Computed values

## trigonal Ga3P2As in P3m1, In_Ga (site 2 of 6), 1 out of 24
GGA-PBEsol results
substitution energy E_sub: 0.47 eV

## tetragonal TiIr4Zn2Ga in P4/mmm, Zr_Ti, 1 out of 4
PET-OMat-S (machine-learned potential) results
substitution energy E_sub: 0.15 eV

## tetragonal InAl4P5 in I-4m2, Ge_In, 1 out of 5
GGA-PBEsol results
substitution energy E_sub: 1.06 eV

## Zr3Au2Al in Fd-3m, Zn substituting for Au, 1 in 8
PET-OMat-S (machine-learned potential) results
substitution energy E_sub: 0.38 eV

## orthorhombic AuCu3 in Pmmm, Pd_Au, 1 out of 8
GGA-PBEsol results
substitution energy E_sub: -0.33 eV

## triclinic Y5Ir2 in P-1, Cu_Ir, 1 out of 8
HSE06 hybrid DFT results
substitution energy E_sub: 2.17 eV

## cubic AuNiBi in F-43m, Ag_Ni, 1 out of 8
TPSS results
remark: doubtful: it includes the strain energy of another functional's geometry
substitution energy E_sub: 0.36 eV

## tetragonal Zr2Ti2GeSi in P4mm, In_Si, 1 out of 4
PET-MAD-S 1.6 (machine-learned potential) results
substitution energy E_sub: 1.84 eV

## SrMnP in P4/nmm, Cr substituting for Mn, 1 in 8
r2SCAN meta-GGA results
substitution energy E_sub: 0.08 eV

## tetragonal KMoPO5Cl in P4/nmm, Si_P, 1 out of 4
HSE06 hybrid DFT results
substitution energy E_sub: -0.01 eV

## tetragonal MgSe in P42/mnm, As_Se, 1 out of 16
optB88-vdW results
remark: doubtful: it includes the strain energy of another functional's geometry
substitution energy E_sub: 2.82 eV

## triclinic Hg6SSe2Te3 in P1, P_Te (site 1 of 3), 1 out of 9
HSE06 hybrid DFT results
substitution energy E_sub: 1.37 eV

## rhombohedral Hf2Nb2WC5 in R3m, Ge_C (next to 6 Hf), 1 out of 20
r2SCAN+SOC results
substitution energy E_sub: 4.23 eV

## WV2O6 in P42/mnm, Mo substituting for W, 1 in 4
r2SCAN meta-GGA results
remark: doubtful
substitution energy E_sub: 0.54 eV

## 6R-TaSe2, Al_Ta (site 1 of 2), 1 out of 8
SOGGA results
remark: doubtful: it includes the strain energy of another functional's geometry
substitution energy E_sub: 1.01 eV

## tetragonal UCoGa5 in P4/mmm, Ni_Co, 1 out of 4
GGA-PBEsol results
substitution energy E_sub: 0.01 eV

## rhombohedral CaMn2SnO6 in R3, Cd_Mn (site 2 of 2), 1 out of 8
HSE06 hybrid DFT results
remark: doubtful: two programs disagree under PBEsol
substitution energy E_sub: 1.81 eV

## tetragonal Na2LiTaS4 in P-42m, Mo_Ta, 1 out of 4
AM05 results
substitution energy E_sub: 2.32 eV

## monoclinic In3Ga3P2Sb4 in Cm, Si_In (site 3 of 3), 1 out of 9
PET-OMAD-S (machine-learned potential) results
substitution energy E_sub: 0.12 eV

## triclinic Sn3Si5C6Ge2 in P1, N_C (site 4 of 6), 1 out of 12
SevenNet-0 (machine-learned potential) results
substitution energy E_sub: -1.66 eV

## rhombohedral LaIr4Se8 in R-3m, I_Se (site 1 of 2), 1 out of 16
PET-OMAD-S (machine-learned potential) results
substitution energy E_sub: -0.04 eV

## In5Ga3Se5S3 in P3m1, N substituting for S (site 1 of 3), 1 in 9
SevenNet-l3i5+D3(BJ) (machine-learned potential) results
substitution energy E_sub: 2.42 eV

## rhombohedral Ti3AlC in R-3m, Tl_Al, 1 out of 7
PET-OMat-S (machine-learned potential) results
substitution energy E_sub: 0.70 eV

## triclinic Ga2PSb in P1, In_Ga (site 4 of 6), 1 out of 12
TM results
remark: doubtful: it includes the strain energy of another functional's geometry
substitution energy E_sub: 0.41 eV

## Zn2SiO4 in I-42d, As substituting for Si, 1 in 6
DFT-LDA results
remark: doubtful: it includes the strain energy of another functional's geometry
substitution energy E_sub: 6.31 eV

## trigonal HfZrSn2Se8 in P-3m1, I_Se (site 2 of 4), 1 out of 24
HSE06+D3(BJ) results
remark: doubtful: it includes the strain energy of another functional's geometry
substitution energy E_sub: 0.22 eV

## hexagonal Y2CS in P63/mmc, N_C, 1 out of 8
GAM results
remark: doubtful: it includes the strain energy of another functional's geometry
substitution energy E_sub: -2.67 eV

## tetragonal HfMoGa6 in P4/mmm, Ta_Hf, 1 out of 4
PET-OMat-S (machine-learned potential) results
substitution energy E_sub: 0.89 eV

## LaAuS2 in Pbcm, Y substituting for La, 1 in 8
r2SCAN meta-GGA results
substitution energy E_sub: 0.63 eV

## β-SiC, Cd_Si, 1 out of 27
r2SCAN+D3(BJ)-ATM results
substitution energy E_sub: 6.08 eV

## HfVS4 in P-3m1, Bi substituting for Hf, 1 in 6
rVV10 results
substitution energy E_sub: 5.28 eV

## Zr2Ti2Se5Te3 in P1, Bi substituting for Te (site 2 of 3), 1 in 9
rVV10 results
substitution energy E_sub: 1.24 eV